Calculated properties

crystal	case	method	remark	thermochemical threshold energy at 0 K [eV]
the gas-phase dissociative electron attachment e⁻ + SnF2(OH) → SnF2 + OH⁻	-	B2GP-PLYP-D3(BJ)//ωB97X-D3(BJ)	not checked against measurements	-0.23
formation of the CO⁺/Fe(CO)2(PH3)⁻ ion pair in electron collisions with free Fe(CO)3(PH3) molecules	-	r2SCAN-D4//ωB97X-D3(BJ)	not checked against measurements; the double hybrid and the other functionals disagree; a ground state's spin is unsure	14.37
gas-phase dissociative electron attachment e⁻ + InCl3(PMe3) → InCl3⁻ + PMe3	-	r2SCAN-D4//ωB97X-D3(BJ)	not checked against measurements	-0.99
gas-phase ion-pair process e⁻ + CF3CH2 → CF3⁺ + CH2⁻ + e⁻	parent molecule: 2,2,2-trifluoroethyl radical	B2GP-PLYP-D3(BJ)//ωB97X-D3(BJ)	not checked against measurements	13.03
gas-phase dissociative ionization e⁻ + SiMe2(OSiMe3)2 → SiMe2(OSiMe3)⁺ + OSiMe3 + 2 e⁻	parent molecule: octamethyltrisiloxane	PBE0-D3(BJ)//ωB97X-D3(BJ)	not checked against measurements	11.59
the gas-phase dissociative electron attachment e⁻ + PI2 → PI + I⁻	-	CCSD(T)//ωB97X-D3(BJ)	not checked against measurements	-1.03
electron-induced heterolytic cleavage BiI3 → BiI2⁺ + I⁻ in the gas phase	-	r2SCAN-D4//ωB97X-D3(BJ)	not checked against measurements	6.62
gas-phase dissociative ionization e⁻ + BCl2(OiPr) → BCl2 + OiPr⁺ (rearranged) + 2 e⁻	-	B2GP-PLYP-D3(BJ)//ωB97X-D3(BJ)	not checked against measurements	11.50